DFT results

| compound | space group | case | method | remark | result |
|---|---|---|---|---|---|
| AlClI$_{2}$* dissociation to AlI$_{2}$* + Cl* on the Al$_{3}$Sc(111) surface exposing both Al and Sc | - | - | RPBE//rev-vdW-DF2 | this method puts whole depositions too far uphill | energy change of the surface reaction, each species adsorbed on its own 0.02 eV |
| N on O's site in amorphous In-Zn oxide (In:Zn = 1:5) | - | mean over sites | HISS | a learned potential made the glass; not checked against measurements, and a related check on crystals missed | (-/+) thermodynamic transition level below the conduction band edge 0.97 eV; (-/+) thermodynamic transition level above the valence band edge 1.96 eV |
| gaseous Ru(acac)(cod)⁻ | - | singlet, anion of: (acetylacetonato)(1,5-cyclooctadiene)ruthenium | ωB97X-D3(BJ) | - | distance from the ruthenium centre to a ligand oxygen atom 2.133 Å; smallest ruthenium–carbon internuclear separation (central atom to ligand) 2.053 Å; longest center-to-ligand Ru–C distance 2.072 Å; angle subtended at Ru by two O atoms 88 °; O-Ru-cod angle 136 degrees |
| SrHfO$_{3}$ crystallized in a perovskite lattice | - | Pnma symmetry, zero-stress reference cell, pseudo-cubic basis c ≥ b ≥ a, single domain, fixed-cell response at 0 K | LDA | - | lowest principal static dielectric constant 25.7; middle eigenvalue of the static dielectric tensor 28.4; largest principal static dielectric constant 29.2 |
| isolated neutral B–Al diatomic system | - | lowest electronic state obtained, classical binary collision, repulsive part of the potential only, boron on aluminum at rest, incident energy in the lab frame | scalar-relativistic r2SCAN | not checked against measurements | S$_{n}$ at 140 eV 96.4 eV Å²; S$_{n}$ at 420 eV 139 eV Å²; S$_{n}$ at 1401 eV 182 eV Å²; S$_{n}$ at 4202 eV 180 eV Å² |
| diamond cubic Si | - | C substitutional complexed with a Zn substitutional, charge 0, spin 1, about C3v symmetry, nucleus: Si with 4 Si at 2.35 to 2.37 Å, 2.35 Å from the atom with the most spin, mean of 3 alike | PBEsol on HSE06 geometries | the isotropic part lacks core polarization | ²⁹Si a$_{iso}$ 2.05 MHz; A$_{dip}$(²⁹Si) (A∥ = A$_{iso}$ + 2A_dip) -0.60 MHz |
| atomic Cl adsorbed on fluorinated wurtzite ZnO(0001), with 5.6 bridging F per nm² | - | coverage of 0.92 × 10¹⁴ cm⁻² | r2SCAN+rVV10 | not checked against measurements; a self-trapped state could be lower; the gap nearly closes, so it's sensitive to the cell and method; the slab has an unscreened polarization field; a bond of the surface opens | adsorption energy E$_{ads}$ (negative = exothermic) -1.97 eV; adsorption energy relative to ½ Cl$_{2}$ -0.66 eV |
| single Pt atom on free-standing ML 1H-WSe$_{2}$ with an in-plane Se divacancy, both vacancies in the top face at adjacent sites | - | - | r2SCAN+rVV10 | this method missed its lab check | binding strength at the deepest site, measured from the isolated atom (positive if bound) 6.16 eV; ΔE at the most stable site vs. bulk Pt -0.05 eV; energy of the most strongly bound site measured from the adatom state on the pristine sheet -3.47 eV |
| dissociation of an isolated ZrH$_{2}$F molecule into ZrHF and H⁻ upon capture of a free electron | - | - | CCSD(T)//ωB97X-D3(BJ) | not checked against measurements | thermodynamic energy threshold E$_{thr}$ at 0 K 2.48 eV |
| the reaction Mo(CH2CHCH2)Cp(CO)2* → Mo(CH2CHCH2)(CO)2* + (Cp)* on Mo(110) | - | - | harmonic transition-state theory on RPBE//rev-vdW-DF2 | it probably has a faster way to split; DFT didn't follow the whole path | log10 of the forward rate constant in s⁻¹ at 200 °C -3.2; log10 of the forward rate constant in s⁻¹ at 300 °C -0.2; log10 of the forward rate constant in s⁻¹ at 400 °C 1.9; base-10 logarithm of the per-site reverse rate constant in s⁻¹ at 300 °C and unit coverages -4.7; log10 of the reactive sticking probability at 300 °C -0.1 |
| clean (001) surface of silicon with 2×1 periodicity | - | reaction PH3(g) → PH2* + H* (dissociative adsorption; PH2 goes to the Si atom and H to the Ge atom) at the two atoms of one dimer (bare Si and bare Ge), in-plane supercell area 2.36 nm² | rev-vdW-DF2//r2SCAN+rVV10 | r2SCAN+rVV10 missed its lab check on barriers | E$_{a}$ from the adsorbed state 0.89 eV; saddle-point energy relative to the separated reactants -0.31 eV; reverse reaction barrier 1.34 eV |
| hexagonal La$_{2}$O$_{3}$ | - | Mn-on-La substitution, total magnetic moment 3 μB for q = +1 and 4 μB for q = 0, metastable configuration at q = 0 | DD-r2SCAN | one charge is never the lowest (negative U); the host also self-traps holes; such values missed their lab check | vertical emission energy for radiative capture of a hole by the defect in charge state 0 0.50 eV; vertical photoionisation energy for hole release from charge state +1 3.68 eV |
| gaseous TaI3⁻ | - | quartet, anion of: tantalum triiodide | ωB97X-D3(BJ) | - | mode 1 harmonic frequency (6 modes sorted low to high) 26 cm⁻¹; mode 2 harmonic frequency (6 modes sorted low to high) 34 cm⁻¹; mode 3 harmonic frequency (6 modes sorted low to high) 35 cm⁻¹; mode 4 harmonic frequency (6 modes sorted low to high) 151 cm⁻¹; mode 5 harmonic frequency (6 modes sorted low to high) 203 cm⁻¹; mode 6 harmonic frequency (6 modes sorted low to high) 204 cm⁻¹ |
| amorphous Na2Si2O5 | - | reaction Si-O + H2O → Si-OH + H-O of one molecule with one Si-O bond, at one 1.63 Å bond picked as typical, with the attacked Si bonded to 4 O, and the leaving O to 2 Si and 1 Na at angles of 117° and 122° to the bond | transition-state theory on r2SCAN+rVV10 | not checked against measurements; a learned potential made the glass; other bonds change too; may be several orders of magnitude too high; the search is unsure in glasses with a metal; the highest of 2 saddles; includes the molecule's move from another atom, where it may react more easily; rough, as the saddle's unstable mode wasn't resolved; a higher saddle may lie on the way; no tunnelling or back reaction | log10 rate coefficient (s⁻¹, molecule already at the bond, 25 °C) -23.6 |
| amorphous Ga-Zn-O with Ga:Zn = 1:2 | - | Ga atom (bonded to 4 O; 3.08 Å from the defect) at interstitial H (charge -1; as H on metal; nearest metals Zn at 1.6 Å, Zn at 1.8 Å, Ga at 2.8 Å, Ga at 2.9 Å and Ga at 3.1 Å) | r²SCAN | such values missed their lab check; a learned potential made the glass; usually not the lowest form at this charge | NQCC C_Q for Ga-71 -13.9 MHz; quadrupole asymmetry parameter η 0.56 |
| MoI⁺ → Mo⁺ + I in the gas phase | - | - | ωB97M-V//ωB97X-D3(BJ) | not checked against measurements; includes a large, rough spin-orbit shift | ΔE$_{diss}$(0 K) 1.64 eV |
| amorphous Al$_{2}$O$_{3}$ surface with OH at an areal density of 7.2 nm⁻² | - | C atom (in C12H31N4W; bonded to N and 3 C; one of 2 alike) of reacted W(NtBu)2(NMe2)2 (turned into C12H31N4W (with H from the slab, on O)), coverage 0.45 × 10¹⁴ cm⁻² | r2SCAN ΔSCF on r2SCAN+rVV10 geometries | its lab check passed, but had no case like this; one small patch, and a learned potential made the glass; the surface is metastable, as it has a lower form; other products may be lower | binding energy E$_{b}$ of the carbon 1s level with respect to the vacuum level of the surface without adsorbates (calibrated to one measured line) 291.37 eV |
| the gas-phase dissociation SbOBr3⁺ → SbOBr2⁺ (rearranged) + Br | - | - | ωB97M-V//ωB97X-D3(BJ) | not checked against measurements | ΔE$_{diss}$(0 K) 1.06 eV |
| the first transition state in the aqueous cleavage of the Si-O bond of Si(OCH3)2(CH=CH2)-OCH3 by acid hydrolysis with H3O⁺ | - | 3 further explicit waters, etchant at 1 mol/L, associative path; at this point: Si-O forms and H transfer | ωB97M-V/SMD//B3LYP-D4 | - | bond order (Wiberg) of the Si–O linkage to the departing fragment 0.50; partial charge on the central Si from IAO population analysis 1.77 e; IAO partial charge of the leaving oxygen atom -0.58 e; Si-O WBO (bond being formed) 0.17 |
| isolated neutral Mn–Cu diatomic system | - | lowest-energy electronic solution found, classical scattering integral over the repulsive part of the pair potential, energy as E$_{CM}$ | scalar-relativistic CCSD(T) | not checked against measurements; less sure, as one determinant describes the pair poorly | transport cross section at 100 eV 3.30 Å²; transport cross section at 300 eV 1.99 Å²; transport cross section at 1000 eV 1.06 Å²; transport cross section at 3000 eV 0.560 Å² |
| the reaction SiIN(CH3)2* → N(CH3)2* + SiI* on Si-terminated C49-TiSi2(021) (axes a < c < b) | - | - | rev-vdW-DF2 | - | N-Si bond length in the transition state (breaking bond) 2.44 Å; magnitude of the imaginary vibrational wavenumber at the saddle point, slab kept rigid 110 cm⁻¹; Bader charge on the adsorbate in the transition state (net) -0.85 e; zero-point vibrational energy correction to the forward reaction barrier -0.05 eV |
| the aqueous cleavage of the Si-O bond of Si(OH)3-OAl(OH)2(H2O) (a cluster model of a silicate of Al) by HF | - | 3 further explicit waters, etchant at 1 mol/L, associative path | LC-ωPBE-D3(BJ)/SMD//B3LYP-D4 | this method missed its lab check; the metal has fewer neighbors than in many solids, so may react far more easily than its film; the metal may hold too few waters; forms with a further bridge, which can be much lower, were left out | ΔG‡ at 25 °C (maximum rise in G from the reactants or any prior minimum) 61.8 kJ mol⁻¹; log10(k$_{Eyring}$/s⁻¹) per bond at 25 °C with 1 mol/L etchant 2.0 |
| dissociation of an isolated BCl$_{2}$(OH$_{2}$) molecule into BCl(OH$_{2}$) and Cl⁻ upon capture of a free electron | - | - | CCSD(T)//ωB97X-D3(BJ) | not checked against measurements; a ligand is only loosely held, with no true bond | thermodynamic energy threshold E$_{thr}$ at 0 K -0.03 eV |
| Te-doped tetragonal HfO$_{2}$ (P42/nmc) with 6.25% of the cation sites substituted | - | stress-free, Hf$_{30}$Te$_{2}$O$_{64}$ SQS supercell, one configuration | r2SCAN+rVV10 | this method missed its lab check; the tetragonal cell is distorted, and is tetragonal only on average | energy difference from the polar Pca2_1 phase, E − E(Pca2_1) 79.6 meV per formula unit |
| wurtzite-type AlN with charge-balanced vacancy concentrations of 2.08% on the cation sublattice and 2.08% on the N sublattice | - | Al$_{47}$N$_{47}$ cell relaxed to zero stress, spatially uniform P reversal passing through the layered hexagonal configuration | r²SCAN | - | P$_{sp}$ (half the switching charge along c) 126.5 μC cm⁻² |
| IrAl | Pm-3m | O migration by the interstitial mechanism | RPBE on rescaled r2SCAN geometries | not checked against measurements; the real crystal is probably full of vacancies, unlike this ideal one | migration barrier for 3D diffusion without ZPE correction 0.20 eV; activation energy for three-dimensional migration including r2SCAN zero-point energy 0.17 eV |
| CaHfO$_{3}$ crystallized in a perovskite lattice | - | P21/m film in (001) orientation, strained +3% along both in-plane directions | r2SCAN+rVV10 | not checked against measurements | elastic strain energy relative to the stress-free state 124.1 meV per formula unit; average in-plane stress (tensile positive) 10.1 GPa |
| amorphous SiO$_{2}$ surface bearing 4.1 OH per square nanometre | - | etch step (*O)2SiF2 + HF(g) → (*O)SiF3 + *OH (HF breaking the Si-O back bond, with a neighbouring group of the surface as the proton's relay; once the site has reacted with 1 HF), four-coordinate silicon site, initial bond distances 1.57 and 1.58 Å to fluorine, 1.59 and 1.61 Å to oxygen, 1.45 nm² cell | transition-state theory on RPBE//r2SCAN+rVV10 | r2SCAN+rVV10 missed its lab check on barriers; a lower path may exist; one patch of a glass that a learned potential made; one site of one small amorphous model; the surface is metastable, as it has a lower form | log10 of the rate per vacant site in s⁻¹ for barrier crossing from the gas phase, 1 Torr and 25 °C -27.7; log10 of the rate per vacant site in s⁻¹ for barrier crossing from the gas phase, 1 Torr and 250 °C -14.6; log10 of the rate per vacant site in s⁻¹ for barrier crossing from the gas phase, 1 Torr and 600 °C -7.6; lg(k/s⁻¹) at 25 °C, reactant already adsorbed -21.5; lg(k/s⁻¹) at 250 °C, reactant already adsorbed -6.8 |
| wurtzite GaN | - | Sr-on-Ga substitution, -1 charge state, 1 × 10²⁰ defects per cm³, excluding scattering by free carriers, isotropic average | r2SCAN + T-matrix and Boltzmann transport | this method missed its lab check on dopants that give free carriers; the defect's scattering is probably a little low | κ$_{L}$ at 200 K 134 W/m-K; κ$_{L}$ at 400 K 80.7 W/m-K; κ$_{L}$ at 600 K 60.1 W/m-K |
| low-density a-InGaZnO$_{4}$ model with ρ = 5.24 g·cm⁻³ | - | Zn atom (bonded to 4 O; to 5 O without the defect; 2.26 Å from the defect) at an O vacancy (charge +2; the missing O was bonded to 2 In and 2 Zn; nearest metals Zn at 2.3 Å, Zn at 3.1 Å, In at 3.1 Å and In at 3.2 Å) | LAK on r2SCAN geometries | such values missed their lab check; a learned potential made the glass | ⁶⁷Zn quadrupolar coupling constant C_Q 29.6 MHz |
| Si–N scission of a water-solvated silicon nitride cluster (Si(NHSiH$_{3}$)(NH$_{2}$)$_{2}$-NHSiH$_{3}$) by HF in combination with the H$_{3}$O⁺ cation | - | associative route in 1 M pre-associated etchant with 3 extra explicit solvent waters | LC-ωPBE-D3(BJ)/SMD//B3LYP-D4 | this method missed its lab check; the change with temperature is unreliable; probably overstates the barrier, as another protonated group would leave first; ωB97M-V's Si-N barriers are far below those from measured etch rates | log10 of the Eyring rate constant per bond (s⁻¹) at 80 °C and 1 M preassociated etchant 5.4 |
| bare W(110) | - | surface W atom (bonded to 10 W, and to S of the adsorbate; level with the adsorbate-free surface's top heavy atom; one of 2 alike) beside reacted MeSH (split into CH3S (on W) and H (on W)), coverage 0.88 per nm² | r2SCAN+rVV10 | other products may be lower | min. W-W bond distance 2.68 Å; W-W bond length (max) 3.24 Å; W–S bond length to the adsorbate 2.42 Å |